Simulation summary

| Formula | Case | Method | Remark | d(Hf–H) [Å] | Shortest Hf–O bond length [Å] | Longest Hf-O bond distance [Å] |
|---|---|---|---|---|---|---|
| HfO2(-111) (monoclinic, hydroxylated, 2.3 terminal OH nm⁻² + 2.3 bridging OH nm⁻²) | surface Hf atom (bonded to H and 6 O; 2.1 Å below the adsorbate-free surface's top heavy atom) beside intact adsorbed AlHMe2, adsorbed at an areal density of 0.76/nm² | r2SCAN+rVV10 | a bond of the surface opens | 2.01 | 2.04 | 2.17 |